Calculated properties

Compound, Case, Method, Remark, "Et − Ev (+2/0), 4H-SiC [eV]", "Et − Ev (+1/0), 4H-SiC [eV]", "Et − Ev (0/-1), 4H-SiC [eV]"
vacant O site near the boundary between a nitrided SiO2 film and the polar faces of the 4H polytype of SiC, "in a-SiO2 at a distance of 4.6 Å from interface 1, where the 4H-SiC (0001) Si face meets nitrided SiO2, position coordinated to 2 Si", TASK, one site in one model; one charge is only metastable; the same calculation in HSE06 missed its lab check, -0.37, -0.83, 3.95